Simulation summary

compound	space group	method	result
Rb₂SbSeCl₅	I4mm, #107	HSE	calculated band gap 1.19 eV
ZrMoSe₂Te₂	P2/m, #10	rVV10	volume per atom 25.8 Å^3/atom